First-principles data

Calculations on a Cl atom (bonded to Zr; 1.7 Å above the adsorbate-free surface's top heavy atom) of intact adsorbed ZrCl4 on clean amorphous Al2O3 (at a coverage of 0.90/nm²) with r2SCAN on r2SCAN+rVV10 geometries (remark: one small patch, and a learned potential made the glass; at best metastable, as a reacted form is lower) yield a ground-state QTAIM charge of Cl of -0.60 e, a Bader atomic charge q(Cl) in the core-hole final state, hole charge counted of 0.08 e and an adsorbate Bader electron gain in the core-hole state (overstates charge transfer) of 0.15.

With r2SCAN on r2SCAN+rVV10 geometries, we obtain for a Cl atom (bonded to Cl, and to Si of the surface) of intact adsorbed Cl2 on adsorbate-free β-Si3N4(0001) (at a coverage of 0.67/nm²) (remark: the surface is metastable, as it has a lower form; at best metastable, as a reacted form is lower) a ground-state QTAIM charge of Cl of -0.08 e.